- GeVTe4 (space group No. 36): r2SCAN+rVV10 dE_g/dP 10.7 meV/GPa, calculated slope of E_g versus the natural logarithm of volume -0.26 eV, calculated direct-gap volume deformation potential a_V -0.28 eV, slope of ln(magnetic moment) vs. ln(volume) 0.69, bulk modulus (K) 24.5 GPa
- CsTmSiS4 (space group No. 19): r2SCAN+rVV10 (remark: 4f levels left out) dE_g/dP -29.9 meV/GPa, calculated slope of E_g versus the natural logarithm of volume 0.88 eV, calculated direct-gap volume deformation potential a_V 0.91 eV, bulk modulus (K) 29.5 GPa
- ZnHfO3 (space group No. 167): r2SCAN dE_g/dP 22.7 meV/GPa, calculated slope of E_g versus the natural logarithm of volume -4.48 eV, calculated direct-gap volume deformation potential a_V -4.25 eV, bulk modulus (K) 197 GPa
- CuZnNiF6 (space group No. 102): r2SCAN+U dE_g/dP 1.9 meV/GPa, calculated slope of E_g versus the natural logarithm of volume -0.24 eV, calculated direct-gap volume deformation potential a_V -0.29 eV, slope of ln(magnetic moment) vs. ln(volume) 0.05, bulk modulus (K) 125 GPa
- CsHg5Cl11 (space group C2/m): r2SCAN+rVV10 dE_g/dP -73.2 meV/GPa, calculated slope of E_g versus the natural logarithm of volume 1.16 eV, bulk modulus (K) 15.9 GPa
- Sr2AgMoO6 (space group No. 14): r2SCAN dE_g/dP -5.3 meV/GPa, calculated slope of E_g versus the natural logarithm of volume 0.62 eV, calculated direct-gap volume deformation potential a_V 0.07 eV, slope of ln(magnetic moment) vs. ln(volume) 0.28, bulk modulus (K) 118 GPa
- CaYAsS (space group No. 160): r2SCAN dE_g/dP -51.4 meV/GPa, calculated slope of E_g versus the natural logarithm of volume 3.40 eV, calculated direct-gap volume deformation potential a_V 2.63 eV, bulk modulus (K) 66.2 GPa
- Bi2Ge3S6 (space group No. 12): r2SCAN dE_g/dP -134 meV/GPa, calculated slope of E_g versus the natural logarithm of volume 3.68 eV, calculated direct-gap volume deformation potential a_V 3.74 eV, bulk modulus (K) 27.4 GPa